dissociation of adsorbed CH₃OH into adsorbed CH₃O and H on Ir(111) with 1.9 preadsorbed Cp ligands per nm², 1.61 nm² cell / harmonic transition-state theory on rev-vdW-DF2 (remark: this method missed its lab check on clean surfaces' barriers; the layer has a lower arrangement that the search missed; any barrier to entering the layer is left out) / log10(reaction probability per collision from the gas) at 300 °C, site blocking by the layer ignored -3.4
Al diffusion along the Σ3 (110) twist grain boundary in bcc Mo / RPBE (remark: the same calculation in r2SCAN missed its lab check) / solute segregation energy from the preferred site in bulk molybdenum (negative for binding) 0.03 eV
amorphous Si₄₆N₃₂C₂₆H₂₈ (SiCN:H, [H] = 21 at.%), reaction Si-H + HCl → Si-Cl + H2 of one molecule with one Si-H bond, at one 1.5 Å bond picked as typical, with the attacked Si bonded to H at 1.50, C at 1.82, C at 1.84 and C at 1.88 Å, and the leaving H to 1 Si, in the product / r2SCAN+rVV10 (remark: the glass is a bond-switching model) / interatomic distance from the attacked Si center to the Cl of the reacting molecule 2.12 angstrom
a-In-Zn-O (cation ratio In:Zn = 1:1), O atom (bonded to 2 In and 2 Zn; 2.68 Å from the defect) at an O vacancy holding two H (charge +2; as one H on metal and a hydroxyl; the missing O was bonded to 2 In and 2 Zn; nearest metals Zn at 1.9 Å, In at 2.1 Å, Zn at 2.6 Å, In at 3.0 Å and In at 3.6 Å) / LAK on r2SCAN geometries (remark: such values missed their lab check; a learned potential made the glass) / electric quadrupole coupling constant C_Q of the O-17 nucleus 2.07 MHz
H-free amorphous silicon oxycarbide with 9 at.% C (Si₄₂C₁₀O₆₄ model), reaction Si-C + HCl → Si-Cl + H-C of one molecule with one Si-C bond, lowest found in a search over such bonds / r2SCAN on r2SCAN+rVV10 geometries (remark: the same calculation in r2SCAN+rVV10 missed its lab check on reaction energies; the glass is a bond-switching model) / reaction energy relative to the gas-phase molecule and the pristine glass (negative = exothermic) -1.60 eV
H_i in a-In-Ti-O (In:Ti = 5:1), 155-atom sample no. 3 / r2SCAN meta-GGA (remark: a learned potential made the glass; not checked against measurements) / site-averaged energy over all O sites above the lowest-energy form found, q = +1 0.82 eV / energy standard deviation across all O sites, charge +1 0.34 eV
4H-SiC, vacancy–Ti defect pair (V_C–Ti_Si), 4H polytype, charge +2, on the C site with 4 Si at 1.88 to 1.90 Å and the Si site with 4 C at 1.88 to 1.89 Å, atom: C with 3 Si at 1.88 Å and 1 Ti at 2.00 Å, 2.0 Å from the defect / HSE06 ΔSCF on r2SCAN geometries (remark: such values missed their lab check) / C 1s binding energy shift with respect to the corresponding site in the pristine bulk 0.47 eV / C 1s core-level binding energy shift relative to the average over C sites in the perfect crystal 0.45 eV
oxidation of the Ge–Si bond in GeH(OH)₂-SiH₃ (a cluster model of SiGe) by aqueous H₂O₂ in the presence of NH₃, 3 further explicit waters, etchant at 1 mol/L, its parts already together, multistep oxidation / LC-ωPBE-D3(BJ)/SMD//B3LYP-D4 (remark: this method missed its lab check; ωB97M-V's barriers for Ge and SiGe are far above those from measured etch rates) / activation free energy at 25 °C (largest rise from the reactants or any earlier minimum) 82.0 kJ mol⁻¹ / log10(k_Eyring/s⁻¹) per bond at 25 °C with 1 mol/L pre-associated etchant -1.6
alpha-CaF₂, vacancy–In defect pair (V_Ca–In_Ca), in the lowest form on its migration path / DFT (PBEsol) (remark: not checked against measurements) / relaxation volume in charge state -1 with the Fermi level at the valence band maximum 6.0 Å³ / relaxation volume in charge state -1 with the Fermi level at the conduction band minimum -4.8 Å³
reaction Ru(C6H6)(chd)* → Ru(C6H6)* + chd* on Ru(10-15) precovered with 11.8 H per nm², 1.69 nm² cell, chd: 1,3-cyclohexadiene / harmonic transition-state theory on r2SCAN+rVV10//rev-vdW-DF2 (remark: the same calculation in rev-vdW-DF2 missed its lab check on clean surfaces' barriers; DFT didn't follow the whole path; may be too fast, as any rise to the separated fragments isn't counted) / log10(reaction probability per collision from the gas) at 300 °C, site blocking by the layer ignored 0.0
P-4m2 phase of Si₃Ge with beryllium substituted for 2.08% of its silicon atoms (7.5×10²⁰ dopants per cm³), ordered alloy, periodic array of neutral dopants, site beside 2 Si and 2 Ge, at the undoped r2SCAN lattice, site symmetry mm2, no spin-orbit coupling / TASK on r2SCAN geometries (remark: not checked against measurements; another form is close in energy, and other methods may prefer it) / impurity potential seen by holes 0.32 eV from EV at a crystal momentum transfer of 0.57 Å⁻¹ (rms matrix element × V_cell) 120 eV Å³
non-crystalline In–Ga–Zn oxide with [In]:[Ga]:[Zn] = 10:1:1, O atom (of a hydroxyl; neighbours In at 2.14 Å (which has 6 O), In at 2.25 Å (6 O), In at 2.30 Å (6 O); H at 0.989 Å; 0.99 Å from the defect) at interstitial H (charge +1; as a hydroxyl; nearest metals In at 2.4 Å, In at 2.6 Å, In at 2.7 Å, In at 2.8 Å and In at 3.1 Å), 1 eV broadening, energy scale calibrated to ZnO's measured peak / LAK with a full core hole on r2SCAN geometries (remark: not checked against measurements; a learned potential made the glass) / maximum cross-section σ_max of the 1st of 3 O K-edge absorption peaks 1.13 Mb / oxygen K-edge photoabsorption cross section at peak 2 of 3 0.91 Mb / O K-edge XAS peak height (absolute cross section, 3rd of 3 peaks) 0.81 Mb
clean Ag(111) single-crystal surface, ordered monolayer of the alcohol C12H26O (R-OH → RO* + ½ H2, R = dodecyl), 3.97 molecules per nm², 2 per cell / BEEF-vdW on rev-vdW-DF2 geometries (remark: this kind of calculation missed its lab check; such changes were mostly too negative) / work function shift relative to the uncoated surface -0.67 eV
Ge (Fd-3m, No. 227), ordered alloy with beryllium at a site fraction x = 1/16 on the germanium sublattice, neutral Ge15Be cell of symmetry R3m, in tension along [111], other stresses relaxed / DFT (PBEsol) (remark: not checked against measurements; earlier instabilities weren't tested) / ideal strength in tension (first peak of the true stress vs. strain curve) 14.9 GPa / critical engineering strain εc at peak tensile stress 21.1 % / change in ideal tensile strength relative to the pure host 10.0 %
Al_Si near the interface of the SiO₂-capped polar faces of Al₀.₂₅Ga₀.₇₅N, 1.3 Å into the amorphous SiO2 from interface 2, the N face, (000-1), of Al0.25Ga0.75N against SiO2, at a site bonded to 1 N + 3 O, Fermi level at the VBM of Al0.25Ga0.75N, against fcc Al and Si / r2SCAN meta-GGA (remark: one site in one model; not checked against measurements) / E_form(q = 0) 1.29 eV / E_form(q = -1) 1.65 eV
cubic Y₂O₃, vacancy–N defect pair (V_O–N_O), charge +2, spin 1/2, about C1 symmetry, nucleus: Y with 5 O at 2.22 to 2.34 Å and 1 N at 2.39 Å, 2.39 Å from the atom with the most spin / HSE06 hybrid DFT (remark: the isotropic part lacks core polarization) / isotropic hyperfine constant a of yttrium-89 4.91 MHz / axial component b of the ⁸⁹Y hyperfine tensor (where A∥ = a + 2b) -0.65 MHz
W (Im-3m, No. 229), freestanding 4.94-nm-thick (110)-oriented thin film, 22 atomic layers / r2SCAN meta-GGA / separation of atomic planes 1 and 2 from the top after relaxation 2.161 angstrom / separation of atomic planes 2 and 3 from the top after relaxation 2.253 angstrom / separation of atomic planes 3 and 4 from the top after relaxation 2.243 angstrom
non-crystalline In–Ga–Zn oxide with [In]:[Ga]:[Zn] = 1:2:1, O atom (bonded to 2 In and 2 Ga at 1.85 to 2.36 Å), defect-free, quenched sample 5 / LAK on r2SCAN geometries (remark: such values missed their lab check; a learned potential made the glass) / electric quadrupole coupling constant C_Q of the O-17 nucleus -1.97 MHz
Si–O bond cleavage in Si(OSiH₃)F₂-OSiH₃ (a cluster model of SiO₂) by OH⁻ in aqueous solution, 6 further explicit waters, etchant at 1 mol/L, associative path / ωB97M-V/SMD//B3LYP-D4 (remark: this method missed its lab check) / Eel(reactant complex) − Eel(separated reactants) -32.3 kJ mol⁻¹ / electronic energy of the first saddle point (Si–O bond making with H transfer) relative to the separated-reactant asymptote -27.5 kJ mol⁻¹ / electronic energy of formation of the first intermediate (adduct) from the isolated reactants -132.0 kJ mol⁻¹ / Eel(TS2, Si–O forming) − Eel(separated reactants) -95.4 kJ mol⁻¹ / electronic energy change on forming the second intermediate (an adduct) from the isolated reactants -101.4 kJ mol⁻¹ / relative electronic energy of TS3 (transfer of 2 H, separated reactants = 0) -65.3 kJ mol⁻¹
bixbyite In₂O₃, Ga–Al defect pair (Ga_In–Al_In), charge +1, spin 1/2, on the In site with 6 O at a mean 2.18 Å and the In site with 6 O at a mean 2.19 Å, about C1 symmetry, nucleus: Ga with 5 O at 1.91 to 2.06 Å, part of the defect, 2.71 Å from the atom with the most spin / HSE06 hybrid DFT (remark: the sign means little, as η is near 1) / nuclear quadrupole coupling constant (NQCC) of gallium-69 -15.2 MHz / asymmetry parameter of the electric-field-gradient (EFG) tensor 0.93
silicon-rich hydrogenated amorphous silicon nitride (SiN:H) with 13% H (modelled as Si52N56H16), reaction Si-Si + HCl → Si-Cl + H-Si of one molecule with one Si-Si bond, at one 2.28 Å bond picked as typical, with the attacked Si bonded to 2 N and 2 Si, and the leaving Si to 2 N and 2 Si at angles of 86°, 102° and 119° to the bond / r2SCAN+rVV10 (remark: this method missed its lab check on reaction energies; the glass is a bond-switching model; other bonds change too; the attacked bond doesn't fully break) / reaction energy relative to the gas-phase molecule and the pristine glass (negative = exothermic) 0.67 eV
ZrSi2 (Cmcm), free-standing 4.71 nm thick (010) film, 31 atomic layers, both faces Si-terminated and cut 2.14 Å above the next Zr layer, 300 K, current along [001], by projection on atomic spheres / r2SCAN meta-GGA / fraction of the ballistic conductance carried by surface states (more than 75% of their weight within 5 Å of the surface) 27 %
a-Ga-Zn-O (cation ratio Ga:Zn = 5:1), O atom (bonded to 3 Ga at 1.87 to 1.91 Å), defect-free, quenched sample 6 / LAK on r2SCAN geometries (remark: such values missed their lab check; a learned potential made the glass) / electric quadrupole coupling constant C_Q of the O-17 nucleus 5.99 MHz
Ti₂AlC (P6₃/mmc, No. 194), MAX-phase structure, in tension along [0001], other stresses relaxed / r2SCAN meta-GGA (remark: this method missed its lab check) / ideal strength in tension (first peak of the true stress vs. strain curve) 27.6 GPa / ideal strength to Young's modulus ratio 0.101
a-In-Zn-O (cation ratio In:Zn = 2:1), hydroxyl's H at interstitial H (charge -1; with two electrons trapped on metals) / HSE06 on r2SCAN geometries (remark: such values missed their lab check, which had only other elements; a learned potential made the glass; most sites may ionize in a larger cell; some sites aren't minima in HSE06; most sites include a lasting rearrangement of the glass; most sites are probably less stable than at charge +1) / magnitude of the ²H NQCC C_Q, 33-site average 0.250 MHz / magnitude of the ²H NQCC C_Q, lowest of 33 sites 0.197 MHz / largest absolute ²H quadrupole coupling constant C_Q among 33 sites 0.309 MHz / site-to-site variation in the absolute ²H quadrupole coupling constant C_Q (1σ, 33 sites) 0.028 MHz / ⟨abs(C_Q)⟩ of ²H over 6 sites whose O is bonded to 2 In 0.251 MHz / mean magnitude of the ²H quadrupolar coupling constant C_Q over the 7 sites whose O is bonded to 2 In and 1 Zn 0.249 MHz
hexagonal La2O3 (P-3m1), Zn on La's site, charge -2, spin 1/2, about Cs symmetry, nucleus: La with 7 O at 2.34 to 2.76 Å, 6.16 Å from the atom with the most spin / r2SCAN on HSE06 geometries (remark: this charge is never the stable one) / spin density integrated over the atom's Voronoi cell 0.003 electrons
gaseous AlHMe, name: hydrido(methyl)aluminium / binary-encounter-Bethe (BEB) theory on G0W0 levels//ωB97X-D3(BJ) (remark: this method missed its lab check) / maximum of the total ionization cross section σ_ion(E) for electron collisions 7.55 Å²
iridium at the coincidence-lattice interface of copper (111) with the (0001) face of β-phase Si₃N₄, one solute atom per 0.50 nm², matched at 9:1 surface cells, rotated by 0°, Si3N4 strained by -0.3% and -0.3% / DFT (PBEsol) (remark: the same calculation in r2SCAN missed its lab check; an idealized interface, with no sites tried inside the Si3N4; the conductor would break within itself first; the fracture surfaces are metastable; includes a transfer of charge that parted faces wouldn't have) / Rice-Wang ΔW_sep per solute, solute retained on the cleaved Si₃N₄ surface (< 0 embrittling) 1.43 eV
amorphous HfSiO4, reaction Si-O + CH3OH → Si-OCH3 + H-O of one molecule with one Si-O bond, at one 1.63 Å bond picked as typical, with the attacked Si bonded to 4 O, and the leaving O to 1 Si and 1 Hf at an angle of 137° to the bond / r2SCAN+rVV10 (remark: not checked against measurements; a learned potential made the glass; other bonds change too; the search is unsure in glasses with a metal) / insertion energy of the intact molecule from the gas phase to a site beside the bond in the empty glass 0.05 eV
InAlP2 (P-4m2), Br on P's site / HSE06 hybrid DFT / trap level Et − Ev (0/2+) 1.55 eV / trap depth Ec − Et (0/2+) 0.72 eV
As₂Se₃ (C2/m, No. 12), Nb-for-As substitution (Nb_As), on the 4i site with 6 Se neighbours at a mean 2.68 Å / DD-RSH-CAM / closest niobium–selenium distance, charge state -1 2.45 angstrom / Δr(Nb) from the lattice site, q = -1 0.21 angstrom / closest niobium–arsenic distance, charge state -2 2.57 angstrom / Δr(Nb) from the lattice site, q = -2 0.62 angstrom
BP (F-43m, No. 216), Na interstitial at the (111) CTB, a rotation twin, charge +1, relative to its lowest site in the bulk on the polar fault's lower-energy side / HSE06 on r2SCAN geometries (VASP) (remark: not checked against measurements; uncertain by about 0.005 eV from the potential step across the fault) / site energy E_site for a position adjacent to 3 B and 3 P, offset 0.1 Å from the middle of the fault toward the anion-polar face -0.981 eV